compound; symmetry; case; method; remark; result
chalcopyrite magnesium germanium phosphide; -; at the lattice parameters of MgSiP2; DFT (PBE); doubtful; static k value 11
V2CN; P4/mmm, no. 123; -0.8% equibiaxial strain in (110); DFT-LDA; -; average volume per atom 8 Å³ per atom
Ta2Cu2O7; C2, no. 5; -; DFT (PBE); -; maximum local spin moment 0.576 Bohr magnetons
Pb2Zr2N3Br3; Pmm2; -; DFT (PBE); -; DOS within ~0.2 eV of EF 0.419 states/eV per atom